Calculated properties

PdCsF6 (R-3m) by r2SCAN meta-GGA → magnetization 0.081 T, electron spin polarisation at εF -100 %